Calculated properties

crystal; space group; method; remark; result
w-BN; P6₃mc; a calculation of effective masses (r2SCAN on HSE06's structure, without spin-orbit coupling); or more; "minimum CB to CB+1 separation ΔE_min around the CBM 5.00 eV; splitting between the lowest and next conduction bands at the conduction band minimum 5.00 eV"
anorpiment (As₂S₃); -; r2SCAN+rVV10; -; "minimum CB to CB+1 separation ΔE_min around the CBM 0.17 eV; electron effective mass in the lightest direction 0.50 m₀; heaviest principal electron mass 2.44 m₀; splitting between the spin-up and spin-down conduction band minima 0.00 eV; splitting between the lowest and next conduction bands at the conduction band minimum 0.36 eV; minimum splitting between the top two valence bands near the VBM 0.26 eV"
Ac3CuSiSe7; P63; r2SCAN+rVV10; -; "minimum CB to CB+1 separation ΔE_min around the CBM 0.44 eV; electron effective mass in the lightest direction 0.55 m₀; heaviest principal electron mass 0.93 m₀; splitting between the spin-up and spin-down conduction band minima 0.00 eV; splitting between the lowest and next conduction bands at the conduction band minimum 0.66 eV; minimum splitting between the top two valence bands near the VBM 0.00 eV"
AsS₃; R3̄c; r2SCAN+rVV10; -; "minimum CB to CB+1 separation ΔE_min around the CBM 0.00 eV; electron effective mass in the lightest direction 0.97 m₀; heaviest principal electron mass 1.46 m₀; splitting between the spin-up and spin-down conduction band minima 0.00 eV; splitting between the lowest and next conduction bands at the conduction band minimum 0.00 eV; minimum splitting between the top two valence bands near the VBM 0.00 eV"